When TiFe2Be (space group Fm-3m) is calculated with r²SCAN, the calculated VBM–CBM gap is 0.00 eV.

When Mn4Co7Si4 (space group No. 215) is calculated with r²SCAN, the calculated VBM–CBM gap is 0.00 eV.

We ran GGA-PBE on CuAl2-type FeSn2 and found that its calculated VBM–CBM gap is 0.00 eV.

We ran r²SCAN on BaCoS2 (space group No. 59) and found that its calculated VBM–CBM gap is 0.29 eV.